Simulation summary

## brookite TiO2, [100]–[001] shear strain: +4.5%
AM05 results
theoretical direct band gap: 2.339 eV
lab value: unstrained TiO2 (brookite, Pbca): band gap = 3.2 eV

## Mn2Au3Cu (space group No. 123)
WC results
theoretical band gap: 0.0 eV

## KSrBi (space group P4/nmm)
hybrid DFT (HSE06) results
a: 5.689 Å
lattice parameter c: 8.581 Å
density: 4.014 g/cm^3
average distance from each atom to its closest neighbor: 3.432 Å
mean K NN distance: 3.544 Å

## CuSi2P3 (space group No. 44), P = 9 GPa
DFT (r2SCAN) results
first-shell Cu bond distance (max.): 2.202 Å
volumetric change: -6.981 %

## SrCuZn2Ga (space group No. 44)
OFR2 results
mean density of states in a window of roughly ±0.2 eV centred on E_F: 0.492 states/eV per atom

## Gd3ScO (space group No. 221), ε_biax = +1.2% in the (001) plane
DFT (r2SCAN) results
remark: not the ground state
volume: 25 Å³/atom

## Heusler TaRu2Al (space group No. 225)
PET-OMAD-S (machine-learned potential) results
longitudinal sound velocity v_l (polycrystalline): 5.905 km s⁻¹
polycrystalline shear wave velocity: 3.345 km s⁻¹
elastic-constant Debye temperature T_D: 456.1 K

## Ga2Al2N3P (space group No. 35)
M06-2X results
theoretical band gap: 3.6 eV

## AuGa5Te8 (space group P-42m)
DFT (r2SCAN) results
remark: doubtful
κ_ph ∥ c at 300 K: 0.825 W/m-K
mean κ_lat of the monoisotopic crystal at T = 300 K: 1.488 W/m-K

## InP, [001]–[110] shear strain: +5.4%
vdW-DF-cx results
ΔE vs. the undeformed cell: 9.643 meV per atom
σ_shear: 2.180 GPa

## GaAl4N2As3 (space group R3m), +0.75% biaxial strain in the (0001) plane
DFT (r2SCAN) results
out-of-plane strain ε_⊥ for the (0001) orientation: -0.363 %

## ordered In0.8Al0.2N (space group No. 44), +2.4% strain along the [010] axis, no transverse cell relaxation
DFT (PBEsol) results
ΔE vs. the undeformed cell: 6.494 meV per atom
axial stress under uniaxial loading (tensile positive): 5.947 GPa